crystal	space group	system	functional	perpendicular strain ε⊥ along the (11-20) normal [%]
In2Al5P6As	R3m, #160	+1.5% isotropic strain within the (11-20) plane	hybrid DFT (HSE06)	-0.887
Hf3Zr3GeSi2	P-62m, #189	+0.5% isotropic strain within the (11-20) plane	DFT (r2SCAN)	-0.380
Sc4SeTe2	R-3m, #166	+1% isotropic strain within the (11-20) plane	DFT (PBEsol)	-0.739
common salt	R3m, #160	+1.5% isotropic strain within the (11-20) plane	DFT (r2SCAN)	-1.996
Na2SrSe2	P-3m1, #164	+2% isotropic strain within the (11-20) plane	hybrid DFT (HSE06)	-1.353
Y2NiGe3	P6/mmm, #191	-1.5% isotropic strain within the (11-20) plane	DFT (r2SCAN)	0.817
Mg2ZrTiO6	R3, #146	+1.2% isotropic strain within the (11-20) plane	DFT (r2SCAN)	-0.905
WNi3	P63/mmc, #194	+2.4% isotropic strain within the (11-20) plane	DFT (r2SCAN)	-1.779
Ba4Pt2AuZn	P-6m2	+0.8% biaxial strain in the (11-20) plane	DFT (r2SCAN)	-0.672
3R-silver indium oxide	-	-2% isotropic strain within the (11-20) plane	hybrid DFT (HSE06)	1.834
Pt2NiSi3	R3m, #160	-3% isotropic strain within the (11-20) plane	DFT (r2SCAN)	4.345
ordered Cd0.125Zn0.875O	P3m1, #156	-1% isotropic strain within the (11-20) plane	hybrid DFT (HSE06)	1.112
In3Ga2BSb6	P3m1, #156	+2% isotropic strain within the (11-20) plane	DFT (r2SCAN)	-1.353
W2Ir3Co3	P-6m2, #187	+0.75% isotropic strain within the (11-20) plane	DFT (PBEsol)	-0.501
PuGa2	P6/mmm, #191	+2.25% isotropic strain within the (11-20) plane	DFT (PBEsol)	-1.601
MgCd2Zn3S6	P3m1, #156	-1% isotropic strain within the (11-20) plane	hybrid DFT (HSE06)	0.879
Ti4InN2S	P-6m2, #187	-2.4% isotropic strain within the (11-20) plane	DFT (r2SCAN)	1.700
Ga3Al2P4Sb	R3m, #160	-0.75% isotropic strain within the (11-20) plane	DFT (r2SCAN)	0.435
Sc2Pd4ZnIn	R-3m, #166	+0.75% isotropic strain within the (11-20) plane	DFT (r2SCAN)	-0.737
87R-SiC	R3m	+1.2% biaxial strain in the (11-20) plane	hybrid DFT (HSE06)	-0.367
SrRu2O6	P-31m, #162	-0.75% isotropic strain within the (11-20) plane	DFT (r2SCAN)	0.700
hcp titanium	-	-0.5% isotropic strain within the (11-20) plane	DFT (r2SCAN)	0.465
Ni4Cu5Sn3	P3m1, #156	+1% isotropic strain within the (11-20) plane	DFT (r2SCAN)	-0.961
Mg2Hg6S5Se3	P3m1, #156	-2.4% isotropic strain within the (11-20) plane	DFT (r2SCAN)	2.872